First-principles data

Within LAK ΔSCF on r2SCAN geometries, an In atom (with a share of the trapped electrons; neighbours O at 2.15, 2.20, 2.24, 2.25 and 2.27 Å; nearest metal In at 3.13 Å; 1.78 Å from the defect) at an O vacancy (charge 0; the missing O was bonded to 3 In; nearest metals In at 1.8 Å, In at 1.8 Å, In at 2.1 Å, Ga at 3.6 Å and Zn at 3.7 Å) in amorphous 3:1:2 indium-gallium-zinc oxide (remark: not checked against measurements; a learned potential made the glass) is found to have an In 3d core-level binding energy shift relative to the In average in the defect-free film of -0.08 eV.
One H2O molecule in a-SiCN:H with 39 at.% H (modeled as Si36N22C28H54) was studied in transition-state theory on r2SCAN on r2SCAN+rVV10 geometries (remark: not checked against measurements; the glass is a bond-switching model; may hold only below about 10^3 Pa; for the intact gas, which may also react with the glass; uncertain by an order of magnitude or more; a real film may be far more permeable), where its log10 P (P in mol m⁻¹ s⁻¹ Pa⁻¹, dilute gas, 25 °C, median of 5 cells) equals -19.1.
a restructured hexagonal La2O3(0001) surface, hydroxylated with OH groups, onto which 5.0 HCl per nm² have been adsorbed (1.20 nm² supercell) was studied in r2SCAN+rVV10 (remark: a rebuilt layer, which a real surface needn't reach), where its mean QTAIM (Bader) atomic charge of added Cl bonded to 2 La equals -0.75 e and its mean Cl-La bond distance for added Cl coordinated to 2 La equals 2.904 angstrom.
Mg at the symmetric [1-210] tilt grain boundary with (10-11) boundary plane in hcp Ru (replacing ruthenium 2.3 Å from the grain-boundary plane, one solute atom for every 0.66 nm²) was studied in r2SCAN meta-GGA (remark: this method missed its lab check), where its dopant or impurity segregation energy, bulk Ru substitutional site as zero (negative if trapped) equals -0.28 eV.
Within optB88-vdW//rev-vdW-DF2, the reaction Ir(CH2CHCH2)(CO)3* + H* → Ir(CO)3* + CH3CHCH2* on Ir(211) (remark: the same calculation in rev-vdW-DF2 missed its lab check; a lower minimum lies just before the saddle; only an estimate, as no saddle converged) is found to have an activation barrier from reactants adsorbed at infinite separation of 0.53 eV.
Within transition-state theory on r2SCAN+rVV10, the reaction Ge2H6 → GeH3* + GeH3* (opening one of the surface's Si-Ge bonds) on hydrogen-passivated Si0.5Ge0.5(100)-(2×1) surface with a single H on every dimer atom (1.22 nm² supercell, gas pressure 10 Pa) (remark: this method missed its lab check on sticking probabilities; a lower path may exist; one random arrangement of the alloy; the product can fall back, so it assumes a further step that takes 1 s; with estimated vibrations) is found to have a log10 of the net rate per site in s⁻¹ at 150 °C, for this reaction in the absence of competing ones of -27.0, a log10 of the net rate per site in s⁻¹ at 250 °C, for this reaction in the absence of competing ones of -24.3, a log10 of the net rate per site in s⁻¹ at 350 °C, for this reaction in the absence of competing ones of -22.4 and a log10 of the net rate per site in s⁻¹ at 450 °C, for this reaction in the absence of competing ones of -21.1.
CH3CH2CH2C/TiN(100) with mixed N/Ti termination was studied in rev-vdW-DF2 (remark: this method missed its lab check), where its ΔE_form (ref. CH4(g) and H2(g)) equals 4.02 eV.
gaseous OsH3 (name: osmium trihydride) was studied in ωB97M-V//ωB97X-D3(BJ) (remark: not checked against measurements), where its IE_v equals 8.69 eV, its AIE equals 8.44 eV and its vertical electron affinity equals 0.76 eV.
Within ωB97M-V without VV10//ωB97X-D3(BJ), gaseous GaMe2(AsH3) (name: (arsine)dimethylgallium) (remark: not checked against measurements) is found to have a mean electronic polarisability at zero frequency of 16.3 Å³.
gaseous AlMe(NHMe) (name: methyl(methylamido)aluminium) was studied in ωB97X-D3(BJ), where its energy of zero-point vibrations equals 2.449 eV.
Within PBEsol ΔSCF on r2SCAN+rVV10 geometries, a C atom (in a molecule with no bond to the surface; bonded to 3 H and C) of intact adsorbed acetic acid on am-SiO2 with a surface OH concentration of 4.1 per nm² (at a coverage of 0.69/nm²) (remark: not checked against measurements; one small patch, and a learned potential made the glass; the surface is metastable, as it has a lower form) is found to have a ΔBE(C 1s) vs. C bonded to 3 H and C in AcOH(g) of -0.48 eV.
Within transition-state theory on rev-vdW-DF2//r2SCAN+rVV10, the reaction O-H* + Ru(dmpd)2 → O-Ru(dmpd)* + Hdmpd (Ru(dmpd)2 = bis(2,4-dimethylpentadienyl)ruthenium) on β-Si3N4(0001) with surface group densities of 6.0 nm⁻² (OH) and 6.0 nm⁻² (NH) (1.50 nm² supercell, gas pressure 10 Pa) (remark: not checked against measurements; the slab has a lower form) is found to have a −k_B d ln k_des/d(1/T) of the gaseous product at 250 °C of 1.08 eV and a log10 of the rate coefficient for desorption of the gaseous product in s⁻¹ at 250 °C of 9.9.
Within r2SCAN+rVV10//rev-vdW-DF2, the elementary step SiH4* → SiH3* + H* at the Co/Si-terminated (100) surface of CoSi (remark: not checked against measurements; the slab's lower magnetic state isn't used) is found to have a reaction energy with each species adsorbed separately of -0.41 eV.
Within r2SCAN on r2SCAN+rVV10 geometries, a surface Hf atom (bonded to 6 O, and to O of the adsorbate; 1.8 Å below the adsorbate-free surface's top heavy atom) beside the adsorbed product of the step O-MoF5* + H2O → O-MoF4(OH)* + HF (earlier: MoF6 binds at O-H and loses F as HF) on hydroxylated monoclinic HfO2(-111), with 2.3 terminal OH and 2.3 bridging OH per nm² (coverage 0.76 per nm²) (remark: the product may have lower forms) is found to have a Bader atomic charge q(Hf) in the electronic ground state of 2.66 e and a Hf Bader charge (core-hole state, incl. hole charge) of 2.82 e.
An O atom (neighbours Ga at 1.80 Å (which has 3 O), In at 2.16 Å (5 O), In at 2.18 Å (6 O); 2.92 Å from the defect) at an O vacancy (charge +1; the missing O was bonded to 2 In and 1 Ga; nearest metals Ga at 1.7 Å, In at 1.9 Å, In at 2.4 Å, Zn at 3.2 Å and Zn at 3.3 Å) in amorphous InGaZnO4 (cooled at 3 K/ps) was studied in HSE06 on r2SCAN geometries (remark: a learned potential made the glass; this form is never the stable one in HSE06), where its s-orbital spin population in the atom's PAW sphere equals 0.005 electrons and its p component of the local spin magnetization in the PAW sphere equals 0.060 electrons.
Within r2SCAN with semicore states, a Ga atom (bonded to 5 O at 1.87 to 2.15 Å) in amorphous In-Ga oxide (In:Ga = 3:1) (defect-free, quenched sample 1) (remark: such values missed their lab check; a learned potential made the glass) is found to have a C_Q (e²qQ/h) of ⁷¹Ga of -10.0 MHz.
Within transition-state theory on RPBE//r2SCAN+rVV10, the reaction SiH4(g) → SiH3* + H* (dissociative adsorption) at the two atoms of one dimer (bare Si and bare Si) on clean Si(001)-(2×1) with one top-layer Sb neighbour that is not bonded to the reaction site, at the nearest like site (2.36 nm² supercell) (remark: r2SCAN+rVV10 missed its lab check on barriers) is found to have a log10 r (r in s⁻¹ per free site), from the gas phase at 1 Torr and 400 °C of -0.2, a log10 r (r in s⁻¹ per free site), from the gas phase at 1 Torr and 600 °C of 0.6, a log10 r (r in s⁻¹ per free site), from the gas phase at 1 Torr and 800 °C of 1.1 and a log10 r (r in s⁻¹ per free site), from the gas phase at 1 Torr and 1000 °C of 1.5.
Within LAK on r2SCAN geometries, an O atom (bonded to 4 Zn at 1.88 to 2.11 Å) in amorphous Ga-Zn oxide (Ga:Zn = 1:5) (defect-free, quenched sample 2) (remark: such values missed their lab check; a learned potential made the glass; the sign means little, as η is near 1) is found to have a ¹⁷O QCC (C_Q) of 1.98 MHz.
Within ωB97M-V/SMD//B3LYP-D4, the aqueous cleavage of the Si-H bond of Si(OSiH3)3-H (a cluster model of silicon's native oxide) by HF with HCl (3 further explicit waters, etchant at 1 mol/L, its parts already together, associative path) (remark: this method missed its lab check; the change with temperature is unreliable) is found to have an overall free-energy barrier ΔG‡ (80 °C, largest climb from the reactants or any earlier minimum) of 95.4 kJ mol⁻¹ and a common logarithm of the transition-state theory (TST) rate per bond per second with 1 molar pre-associated etchant at 80 °C of -1.2.
Within RPBE//rev-vdW-DF2, the reaction MoF2* → MoF* + F* on Si-terminated Mo3Si(110) (remark: this method puts whole depositions too far uphill) is found to have a reaction energy with each species adsorbed separately of -0.54 eV.
the protolytic elimination of HCl from MoOCl4 + HCOOH to form MoO(HCOO)Cl3 in the gas phase was studied in PW6B95-D3(BJ)//ωB97X-D3(BJ) (remark: the same calculation in ωB97M-V missed its lab check on transition metals' reaction enthalpies), where its heat of reaction ΔH at 298 K equals 4.2 kJ mol⁻¹.
the reaction MoO2Cl2* → MoOCl2* + O* on Si-terminated tetragonal MoSi2(112) was studied in rev-vdW-DF2 (remark: this method puts whole depositions too far uphill), where its reaction energy with each species adsorbed separately equals -0.43 eV.
Within ωB97M-V//ωB97X-D3(BJ), the gas-phase dissociation In(NEtMe)2⁺ → In(NEtMe) + NEtMe⁺ (rearranged) (remark: not checked against measurements; the ion is at best metastable) is found to have a dissociation energy (T = 0 K) of -0.19 eV.
a-InGaZnO (In:Ga:Zn = 1:1:4) with one O atom replaced by N (O site originally coordinated by two Ga (1.84, 1.88 Å) and two Zn (2.02, 2.25 Å), Fermi level at the CBM, relative to ½N2 and ½O2) was studied in r2SCAN meta-GGA (remark: a learned potential made the glass; not checked against measurements, and a related check on crystals missed; a single hole may be bound too weakly; one site in one model), where its formation energy of the defect in the 0 charge state equals 4.54 eV.